Simulation summary

| crystal | symmetry | case | method | remark | result |
|---|---|---|---|---|---|
| Al0.67Sc0.33N in the flat-layer P6_3/mmc-type hexagonal structure (planarity imposed), with Zn on 2.08% and Ti on 2.08% of cation sites | - | stress-free, one quasi-random Al30Sc16TiZnN48 cell | HSE06 on r2SCAN+rVV10 geometries | this method missed its lab check | calculated band gap Eg (counting any defect levels) 2.71 eV |
| GaN(10-10), with one NH2 on each top Ga and one H on each top N | - | band of the Ga-N stretch of NH2 bonded to Ga (mixed with the antisymmetric Ga-N stretch of NH bonded to three Ga; 6 modes per cell), 1.0 nm² cell | r2SCAN+rVV10 | - | lowest harmonic normal-mode frequency within the band 585 cm^-1; harmonic vibrational frequency of the band's highest mode 616 cm^-1 |
| bulk diffusion of Ru in fcc Rh | - | - | r2SCAN | this method missed its lab check | E(substitutional Ru) − E(most stable Ru state there) 0.00 eV |
| monoclinic HfO2(-111) fluorinated to 18.3 F atoms/nm² | - | C atom (bonded to H, 2 C and Zr; one of 5 alike) of intact adsorbed ZrCp(NMe2)3, coverage 0.76 per nm² | HSE06 ΔSCF on r2SCAN+rVV10 geometries | its lab check passed, but had no case like this; the surface is metastable, as it has a lower form; partly dissociated, with a bond stretched by over 18%; a bond of the surface opens | C 1s core ionization energy (relative to the vacuum level of the surface with no adsorbate, calibrated using one experimental peak) 291.26 eV |
| wurtzite AlN | P63mc, hexagonal | (Zr_Al + Zr_Al) complex, charge +1, spin 1/2, about Cs symmetry, nucleus: Al with 4 N at 1.85 to 1.90 Å, 3.25 Å from the atom with the most spin | PBEsol on HSE06 geometries | - | ²⁷Al CQ -3.56 MHz; atomic spin population (Voronoi partitioning) 0.007 electrons |
| alpha-cristobalite SiO2 (101) surface carrying 4.9 × 10¹⁴ single silanols/cm² | - | band of the bend of OH bonded to Si (mixed with the Si-O stretch of OH bonded to Si; motion of the slab's own bonds; the lower in wavenumber of 2 such; 2 modes per cell) at the reacting site before the step O-HfCl3* + Me2NNH2 → O-HfCl2(NHNMe2)* + HCl (earlier: HfCl4 binds at O-H and loses Cl as HCl), 1.6 nm² cell | PBEsol | not checked against measurements; less sure, as it couples to atoms that were held; rough, from few k-points | in-plane infrared intensity Ix + Iy per cell 370 km/mol |
| AuAl2 | Fm-3m | free-standing 1.49 nm thick (110) film, 7 atomic layers | RPBE on rescaled r2SCAN geometries | this method missed its lab check on elements' work functions | work function 4.45 eV |
| bare (0001) β-Si3N4 | - | Co atom (bonded to 4 C and Co, and to N and Si of the surface) of intact adsorbed dicobalt hexacarbonyl tert-butylacetylene, coverage 0.67 per nm² | HSE06 ΔSCF on r2SCAN+rVV10 geometries | its lab check passed, but had no case like this; the surface is metastable, as it has a lower form; partly dissociated, with a bond stretched by over 18%; its calibration, in a metal, may not carry over; at best metastable, as a reacted form is lower; a bond of the surface opens; less sure for a transition metal in a compound | Co 2p3/2 core ionization energy (relative to the vacuum level of the surface with no adsorbate, calibrated using one experimental peak) 785.56 eV |
| one-third dissociated H2S monolayer on zinc-blende ZnS(110) (one molecule per surface Zn, fragments SH and H) | - | band of the S-H stretch of weakly hydrogen-bonded SH2 bonded to Zn (the 4th highest in wavenumber of 4 such; one mode per cell), 1.2 nm² cell | r2SCAN+rVV10 | rough for a hydrogen-bonded group | anharmonicity-corrected wavenumber (Morse model) 2123 cm^-1 |
| amorphous In-Ga mixed oxide with a molar In-to-Ga ratio of 3:1 | - | O atom (neighbours In at 2.12 Å (which has 5 O), In at 2.21 Å (5 O), In at 2.21 Å (6 O), In at 2.23 Å (6 O); 2.67 Å from the defect) at an O vacancy (charge 0; the missing O was bonded to 4 In; nearest metals In at 1.8 Å, In at 2.0 Å, In at 2.4 Å, In at 2.6 Å and In at 3.3 Å), 1 eV broadening, energy scale calibrated to ZnO's measured peak | r2SCAN with half a core hole | not checked against measurements; a learned potential made the glass; it may ionize in a larger cell | O K-edge absorption cross section at the 1st of 2 peaks 1.20 Mb; maximum cross-section σ_max of O K-edge absorption peak 2 of 2 1.01 Mb |
| the aqueous oxidation of the Ga-As bond of GaCl2(H2O)-AsH2 (a cluster model of GaAs) by Br2 | - | 3 further explicit waters, etchant at 1 mol/L, multistep oxidation | PBE0-D3(BJ)/SMD//B3LYP-D4 | this method missed its lab check; the change with temperature is unreliable; the metal has fewer neighbors than in many solids, so may react far more easily than its film; the metal may hold too few waters; ωB97M-V's barriers on metals are below measured ones | log10 of the Eyring rate constant per bond (s⁻¹) at 80 °C and 1 M etchant 10.6 |
| C-type Y2O3 | - | (N_O + H_i) complex, charge -1, spin 1/2, about C1 symmetry | PBEsol on HSE06 geometries | this charge is never the stable one | net spin magnetization summed over all H sites 0.00 electrons; net spin magnetization summed over all N sites 0.01 electrons; net spin magnetization summed over all O sites 0.39 electrons; net spin magnetization summed over all Y sites 0.60 electrons |
| clean Au(111) single-crystal surface | - | ordered monolayer of the phosphonic acid C4H11O3P (R-PO(OH)2 → RPO3* + H2, R = butyl), 3.92 molecules per nm², 2 per cell | rev-vdW-DF2 | this kind of calculation missed its lab check; such tilts were far too large; without the herringbone reconstruction | avg. tail tilt vs. surface normal 47.5 degrees |
| bare amorphous InGaZnO4 | - | C atom (bonded to H and 2 C; one of 3 alike) of intact adsorbed pyridine, coverage 0.86 per nm² | r2SCAN ΔSCF on r2SCAN+rVV10 geometries | not checked against measurements; one small patch, and a learned potential made the glass | C 1s core-level shift relative to C bonded to H and 2 C in gas-phase pyridine, averaged over 3 such atoms 0.65 eV; initial-state part of the C 1s shift (relative to C bonded to H and 2 C in gaseous pyridine, a mean over 3 such atoms) 1.68 eV; final-state (screening) part of the C 1s shift (relative to C bonded to H and 2 C in gaseous pyridine, a mean over 3 such atoms) -1.03 eV |
| dication [V(C5H7O2)(H2O)4]²⁺ in water | - | octahedral, triplet, ligand bound by 2 carbonyl O; ligand, in any protonation state: acetylacetonate | ωB97M-V/SMD//B3LYP-D4 with no outer waters | - | IAO charge on V 1.51 e; intrinsic atomic orbital charge on the acetylacetonate ligand -0.30 e; ⟨q_IAO⟩ of the H₂O ligands 0.20 e; maximum hydrogen IAO charge 0.450 e; atomic spin population of vanadium 1.98 |
| monoclinic Ga2O3 | - | Sr_Ga center, octahedral Ga site, charge -1 | PBEsol | - | shortest Sr–O interatomic distance 2.25 Å; Sr–O stretching force constant for the nearest O atom 7.9 eV/Å²; interatomic distance r(Sr–O) to the 2nd through 3rd closest O atoms 2.30 Å; Sr–O stretching force constant for the 2nd to 3rd nearest O atoms 6.5 eV/Å²; 4th to 6th shortest Sr–O interatomic distance 2.41 Å; Sr–O stretching force constant for the 4th to 6th nearest O atoms 3.8 eV/Å² |
| (110)-oriented silicon in which every top surface atom carries one H atom | - | etch step (*Si)(*SiH)SiF2 + H2O2(g) → (*SiH)SiF2(OH) + *Si(OH) (H2O2 breaking the Si-Si back bond; once the site has reacted with 1 HF), 1.25 nm² cell | r2SCAN+rVV10 | - | ZPE(adsorbed reactant state) − ZPE(separated reactants) 0.05 eV; ΔZPE of reaction, from isolated reactants to product 0.06 eV |
| Mg3CdTe4 | P-43m, cubic | Cu_i center, an ordered alloy, in the growth that favours it most, with chemical potentials relative to the elements of 0 eV for Cu | r2SCAN+rVV10 with HSE06 band edges | a lower state may be missing; not checked against measurements | defect formation energy at the valence band maximum (q = +1) -0.34 eV; defect formation energy at the valence band maximum (q = 0) 2.27 eV; defect formation energy at the valence band maximum (q = -1) 4.47 eV; formation energy (EF = Eg/2) 1.04 eV |
| single-layer ZrSe2 capped with an oppositely oriented CdCl2 monolayer in the AbC AcB arrangement | - | sites lettered from the bottom, anions in capitals, strained to a common lattice | optB86b-vdW | not checked against measurements | Δφ (electrostatic potential in vacuum, above minus below) 67.5 mV; rigid-layer shear mode frequency 15.9 cm^-1; ω_LBM (rigid layers) 31.7 cm^-1 |
| hydroxylated α-Al2O3(0001) surface with 15.3 bridging OH groups per nm² | - | band of the O-H stretch of hydrogen-bonded OH bonded to two Al (the higher in wavenumber of 2 such; one mode per cell) at the reacting site after the step O-H* + (O)2MoF4* → (O)3MoF3* + HF (earlier: MoF6 binds at O-H and loses F as HF, then the grafted group loses F as HF to another O-H), 1.4 nm² cell | rev-vdW-DF2 | the product may have lower forms | avg. bond length (stretching bonds) 0.985 Å |
| rutile GeO2 | - | vanadium dopant on a germanium site, charge -1, spin 1, about D2h symmetry, nucleus: O with 3 Ge at 1.86 to 1.93 Å, 3.46 Å from the atom with the most spin, mean of 4 alike | DD-PBE0 on HSE06 geometries | - | ¹⁷O isotropic hyperfine coupling constant -1.83 MHz; A_dip(¹⁷O) (A∥ = A_iso + 2A_dip) -0.26 MHz; e²qQ/h for ¹⁷O 7.95 MHz; atomic spin population (Voronoi partitioning) 0.002 electrons |
| WSi2 | I4/mmm | Be on Si's site, rich limits set by the pure elements or spontaneous vacancies, ignoring other compounds | PBEsol on r2SCAN geometries | not checked against measurements; may not be converged with the cell's size | Be impurity formation energy in the W-rich limit, referenced to bulk Be -0.26 eV; Be impurity formation energy in the Si-rich limit, referenced to bulk Be 0.41 eV |
| the gas-phase protolysis Rh(Me-amd)(CO)2 + CH3SH → Rh(CH3S)(CO)2 + HMe-amd | - | HMe-amd: N,N'-dimethylacetamidine, Me-amd: N,N'-dimethylacetamidinate | ωB97X-D3(BJ) | - | Rh–S internuclear separation for the new bond in the first-listed product 2.26 Å; Mayer bond order of the first product's new rhodium–sulfur bond 0.79; Hirshfeld charge of Rh in the first product 0.16 e; length of the newly formed H–N bond in the second product 1.00 Å; BO_Mayer(H–N) of the new bond in product 2 0.97 |
| antipolar Pbca-Hf0.5Zr0.5O2 with 6.25% of the host cations replaced by erbium and 1.56% of the oxygen sites left vacant to compensate | - | clamped to the polar phase's (001) plane at +2% biaxial strain, in its own lowest orientation, one quasi-random Hf15Zr15Er2O63 cell | r2SCAN+rVV10 | - | average Bader charge of Er 2.20 e; average Bader charge of Hf 2.73 e; average Bader charge of Zr 2.69 e; average Bader charge of O -1.36 e |